With HSE06, we obtain for Al2B3N5 in Imm2 (at 3 GPa) a theoretical band gap of 4.47 eV.

With DD-RSH-CAM, we obtain for trigonal O1 Zn1 in No. 156 (+2.4% biaxial strain in the (0001) plane) a theoretical E_g^dir of 3.683 eV. As measured, unstrained O1 Zn1 (hexagonal, P63mc) has a band gap of 3.3 eV.